Computed values

AlIrO₃ [P6₃/mmc] / r²SCAN / density: 8.92 g/cm³ / energy above competing phases: 124 meV/atom / cohesive energy: 5.81 eV/atom
Cu2Th3S7 [P1] / r²SCAN / density: 6.36 g/cm³ / energy above competing phases: 98 meV/atom / cohesive energy: 5.58 eV/atom